First-principles data

When orthorhombic ordered Mg0.75Zn0.25O (Cmmm, #65) (ε_biax = -1% in the (001) plane) is calculated with PBEsol, the minimum optical phonon frequency ω_min at the Γ point (imaginary modes negative) is 160.5 cm⁻¹, the Tr(κ_L)/3 at 300 K is 21.06 W m-1 K-1 and the average lattice thermal conductivity of the isotopically pure crystal at 300 K is 21.95 W m-1 K-1.
When rhombohedral Cd4SnTe5 (R-3m, #166) is calculated with PBEsol, the minimum optical phonon frequency ω_min at the Γ point (imaginary modes negative) is 31.26 cm⁻¹.
When ScMnPt2 (I4/mmm) (on the lattice of TiMnPt2) is calculated with HSE06, the minimum optical phonon frequency ω_min at the Γ point (imaginary modes negative) is 119.8 cm⁻¹.
When hexagonal Hf2N2Se (P6_3/mmc, #194) ((0001) plane strained biaxially by +1.5%, remaining dimensions unchanged) is calculated with HSE06, the minimum optical phonon frequency ω_min at the Γ point (imaginary modes negative) is 48.56 cm⁻¹.
We ran MACE-MPA-0 (machine-learned potential) on cubic Ca2ScAuO6 (Fm-3m, #225) and found that its minimum optical phonon frequency ω_min at the Γ point (imaginary modes negative) is -218.8 cm⁻¹.
We ran PET-MAD-S 1.6 (machine-learned potential) on orthorhombic Rh2PtCu3 (Amm2, #38) (strained +2.25% in shear between [100] and [010]) and found that its minimum optical phonon frequency ω_min at the Γ point (imaginary modes negative) is 112.4 cm⁻¹.
When tetragonal NiCuZnAl (P4mm, #99) is calculated with PBEsol, the minimum optical phonon frequency ω_min at the Γ point (imaginary modes negative) is 158.2 cm⁻¹, the phonon resistivity ρ_ph perpendicular to c at T = 300 K is 6.034 μΩ·cm, the c-axis electron-phonon resistivity at 300 K is 6.634 μΩ·cm, the e-ph coupling constant is 0.293 and the conduction-electron mean free path at 300 K is 14.64 nm.
When monoclinic Na3In2GaO6 (C2/m, #12) is calculated with SevenNet-l3i5 (machine-learned potential), the minimum optical phonon frequency ω_min at the Γ point (imaginary modes negative) is 73.25 cm⁻¹.
We ran PBEsol on Ir4P4TeSe3 (R3) and found that its minimum optical phonon frequency ω_min at the Γ point (imaginary modes negative) is 120.1 cm⁻¹, its average high-frequency dielectric constant is 16.73 and its static refractive index n(0) averaged over directions is 4.090.
When Au3VSSe3 (R3m) is calculated with r²SCAN, the minimum optical phonon frequency ω_min at the Γ point (imaginary modes negative) is 24.83 cm⁻¹.
When TaNiCu4 (F-43m) (on the lattice of TaPtCu4) is calculated with HSE06, the minimum optical phonon frequency ω_min at the Γ point (imaginary modes negative) is 70.95 cm⁻¹.
When rhombohedral Al3B2N4Sb (R3m, #160) is calculated with r²SCAN, the minimum optical phonon frequency ω_min at the Γ point (imaginary modes negative) is 35.10 cm⁻¹.
We ran PBEsol on monoclinic LaScTa2O8 (C2, #5) (using the LaLuTa2O8 cell parameters) and found that its minimum optical phonon frequency ω_min at the Γ point (imaginary modes negative) is 64.50 cm⁻¹.
We ran r²SCAN on CaMgAu2Sn (I-4m2) (on the lattice of SrMgAu2Sn) and found that its minimum optical phonon frequency ω_min at the Γ point (imaginary modes negative) is 43.39 cm⁻¹.
When tetragonal BaPtZn2Si (I4mm, #107) is calculated with PBEsol, the minimum optical phonon frequency ω_min at the Γ point (imaginary modes negative) is 78.50 cm⁻¹.
We ran PBEsol on hexagonal MnAu5 (P-62m, #189) and found that its minimum optical phonon frequency ω_min at the Γ point (imaginary modes negative) is 52.90 cm⁻¹.